{"formula": "Mg2ZrRh", "sg": "I4/mmm", "case": "(100) surface, 4.3 Å film", "xc": "DFT-HSE06", "theoretical VBM–CBM gap [eV]": 0.00}
{"formula": "bct tin", "sg": "I4/mmm", "case": "(001) face, 11.8-Å-thick slab", "xc": "DFT-HSE06", "remark": "doubtful: it includes the strain energy of another functional's geometry", "specific surface energy [J/m²]": 0.35, "expt.": "Sn (phase not stated): mean surface energy 0.685 J/m² (at high temperature, zero creep)"}
{"formula": "monoclinic intermetallic CuIn", "sg": "C2/m", "case": "Pb atom occupying an In lattice site (next to 6 Cu and 6 In), site fraction 1/15", "xc": "DFT-PBEsol", "DOS within ~0.4 eV of E_F [states/eV per atom]": 0.270}
{"formula": "Ir4Sb4Te3S", "sg": "R3", "xc": "MACE-MPA-0+D3(BJ) (machine-learned potential)", "Voigt–Reuss–Hill shear modulus [GPa]": 78.86, "Hill-averaged Young's modulus [GPa]": 201.1, "highest Gamma-point phonon wavenumber of the calculated cell [cm^-1]": 285.8, "alloy formation enthalpy from the P213 parent compounds IrSbTe and IrSbS [meV atom⁻¹]": 38.36, "ν_H": 0.275, "longitudinal sound speed in the polycrystalline material [km s⁻¹]": 4.821}
{"formula": "1T-platinum disulfide", "case": "Zn atom occupying a Pt lattice site, site fraction 1/9", "xc": "r2SCAN+rVV10", "remark": "doubtful: the moment doesn't fit the electron count, so bands are partly filled on this k-mesh", "net spin magnetisation per cell [μ_B]": 0.615, "largest local magnetic moment (spin contribution) [μ_B]": 0.085}
{"formula": "AgCd2GaS4", "sg": "I-42m", "xc": "PET-OMAD-S (machine-learned potential)", "c44 [GPa]": 26.74, "ν_H": 0.360, "longitudinal sound speed in the polycrystalline material [km s⁻¹]": 4.306, "polycrystalline shear wave velocity [km s⁻¹]": 2.012, "Debye temperature from elastic constants [K]": 237.8}
{"formula": "rhombohedral intermetallic Sc4PtNi2Au", "sg": "R-3m", "case": "(11-20) face, 6.8-Å-thick slab", "xc": "r2SCAN+rVV10", "DOS within ~0.2 eV of E_F [states/eV per atom]": 0.612}
{"formula": "SrS2O6", "sg": "R3", "case": "sheet, 4 layers", "xc": "HSE06+D3", "remark": "doubtful: the cells may differ in a second way, such as a distortion that only some of them made, so their differences needn't come from the stated change", "theoretical direct band gap [eV]": 7.133}
{"formula": "tetragonal Y4HfN5 (yttrium hafnium nitride)", "sg": "I4/m", "xc": "HSE12s", "theoretical VBM–CBM gap [eV]": 0.00}
{"formula": "rock-salt aluminum nitride", "case": "Zn atom occupying an Al lattice site, site fraction 1/16", "xc": "WC", "remark": "doubtful", "net spin magnetisation per cell [μ_B]": 0.001, "largest local magnetic moment (spin contribution) [μ_B]": 0.000}
{"formula": "trigonal CuBaTeO6", "sg": "P312", "xc": "DFT-PBEsol", "remark": "without LO-TO splitting", "top zone-centre optical mode [cm^-1]": 663}
{"formula": "monoclinic In3GaAl2N6 (indium gallium aluminum nitride)", "sg": "C2", "case": "(100) face, 5.0-Å-thick slab", "xc": "HSEsol", "EA [eV]": 3.99}
{"formula": "beta-SnLi", "sg": "I4_1/amd", "case": "(001) face, 17.1-Å-thick slab", "xc": "DFT-r2SCAN", "DOS within ~0.2 eV of E_F [states/eV per atom]": 0.368}
{"formula": "In2S3", "sg": "Cm", "case": "sheet, 1 layer", "xc": "mTASK", "remark": "doubtful", "m_e* [m0]": 0.40}
{"formula": "trigonal NiAuSnSb (nickel gold tin antimonide)", "sg": "P3m1", "case": "(11-20) face, 10.3-Å-thick slab", "xc": "HISS+SOC", "DOS within ~0.2 eV of E_F [states/eV per atom]": 0.346}
{"formula": "TlSe-type InKS2", "sg": "I4/mcm", "xc": "DFT-HSE06", "theoretical largest gap near E_F [eV]": 3.281, "theoretical HOMO-LUMO gap [eV]": 3.281}
{"formula": "ScCo", "sg": "Pm-3m", "case": "(110) surface, 6.5 Å film", "xc": "HSE03", "workfunction [eV]": 3.81}
{"formula": "monoclinic intermetallic Y2Ni2Cu3", "sg": "C2/m", "xc": "DFT-PBEsol", "average volume per atom [Å³ per atom]": 15.7}
{"formula": "Hf5SSe9", "sg": "Cm", "case": "sheet, 1 layer", "xc": "PET-OMat-S+D3(BJ) (machine-learned potential)", "ΔH_f [eV atom⁻¹]": -1.27}
{"formula": "tetragonal intermetallic Rh2AuIn", "sg": "P4/mmm", "case": "neutral Au vacancy, supercell size: 32 atoms, reference: pure elements", "xc": "DFT-PBEsol", "formation energy E_f [eV]": 1.96}
{"formula": "NbMoSeTe3", "sg": "P3m1", "case": "Ta substituting for Nb, 1 in 4", "xc": "DFT-PBEsol", "DOS within ~0.4 eV of E_F [states/eV per atom]": 0.541, "net spin magnetisation per cell [μ_B]": 0.000, "largest local magnetic moment (spin contribution) [μ_B]": 0.000}
{"formula": "orthorhombic silicon monotelluride", "sg": "Cmc2_1", "case": "2D slab, 2-layer slab", "xc": "SCAN+rVV10", "theoretical VBM–CBM gap [eV]": 0.76, "expt.": "bulk SiTe (amorphous): optical gap 1.24 eV (mobility edge to mobility edge transition, pump-probe reflectivity)"}
{"formula": "tetragonal tin monosulfide", "sg": "P4/nmm", "case": "(100) face, 10.4-Å-thick slab", "xc": "DFT-PBEsol", "mean nearest-neighbour (NN) spacing [Å]": 2.585, "geometric slab thickness excluding atomic radii [Å]": 8.075, "smallest interatomic separation [Å]": 2.459}
{"formula": "rhombohedral Pd3Se4 (palladium selenide)", "sg": "R-3m", "case": "neutral Se-on-Pd antisite defect (next to 6 Se), 28-atom host supercell", "xc": "HSE03", "DOS within ~0.4 eV of E_F [states/eV per atom]": 0.363}
{"formula": "rhombohedral intermetallic Pt3Cu", "sg": "R-3m", "case": "(11-20) face, 4.1-Å-thick slab", "xc": "AM05", "remark": "doubtful: it includes the strain energy of another functional's geometry", "specific surface energy [J/m²]": 2.54}
{"formula": "rhombohedral CsHSe", "sg": "R3m", "xc": "DFT-PBEsol", "hole effective mass (harmonic mean over directions) [m0]": 0.818, "Voigt–Reuss–Hill shear modulus [GPa]": 3.25, "Hill-averaged Young's modulus [GPa]": 8.82, "c11 [GPa]": 21.12, "c12 [GPa]": 10.41}
{"formula": "CaInF6 (calcium indium fluoride)", "case": "(001)-oriented film, roughly 13 Å in thickness, outermost F sites occupied by Cl", "xc": "SG4", "workfunction [eV]": 8.20}
{"formula": "trigonal TiSn3S8 (titanium tin sulfide)", "sg": "P3m1", "case": "Cl atom occupying a S lattice site (site 7 of 8), site fraction 1/24", "xc": "r2SCAN+D3(BJ)", "unit cell dimension a [Å]": 3.613, "lattice constant c [Å]": 23.64, "average bond length at the dopant site (3 nearest neighbors) [Å]": 2.717, "relative change in volume per atom [%]": 0.381}
{"formula": "tetragonal YSc2In3N6 (yttrium scandium indium nitride)", "sg": "P4/mmm", "case": "neutral N vacancy (next to 6 In), supercell size: 48 atoms, reference: pure elements", "xc": "SevenNet-0 (machine-learned potential)", "formation energy E_f [eV]": 1.15}
{"formula": "monoclinic intermetallic MnCoPtNi6", "sg": "Cm", "xc": "BEEF-vdW", "DOS within ~0.4 eV of E_F [states/eV per atom]": 1.291, "spin polarization near the Fermi level [%]": -43.47, "largest local magnetic moment (spin contribution) [μ_B]": 3.255}
{"formula": "intermetallic Y6MnSn2", "case": "(10-10)-oriented film, film thickness ~14 Å, plane indexed on the ordered lattice, Ge replacing the outermost Sn atoms", "xc": "DFT-r2SCAN", "workfunction [eV]": 2.81}
{"formula": "orthorhombic intermetallic Pd5Ni4", "sg": "Immm", "case": "Cu atom occupying a Ni lattice site, x_Cu = 12.5%", "xc": "DFT-PBEsol", "unit cell dimension a [Å]": 2.675, "length of lattice vector b [Å]": 8.013, "lattice constant c [Å]": 10.84, "average bond length at the dopant site (12 nearest neighbors) [Å]": 2.620, "relative change in volume per atom [%]": 0.333}